Simulation summary

Task: estimate the HSE06 hybrid DFT result for hexagonal rubidium manganese trichloride.
Answer: computed bandgap energy 5.51 eV

Q: What does r2SCAN meta-GGA give for ScMgPd4Sn2 in R-3m?
A: The ε$_{2}$ at 3 eV excluding the intraband (Drude) term is 10 and the ε$_{2}$ at 5 eV excluding the intraband (Drude) term is 8.1.

Q: What does r2SCAN meta-GGA give for Ti$_{2}$V$_{4}$As$_{3}$N$_{3}$ in C2/c?
A: The cell volume per atom is 12.2 A^3/atom.

Task: estimate the r2SCAN meta-GGA result for Ra2AgO3 in Immm.
Answer: volume-normalized absorption cross section of a small nanosphere in water (400–700 nm) 6.4 μm²/μm³ and volume-normalized absorption cross section of a small nanosphere in water (700–1350 nm) 16 μm²/μm³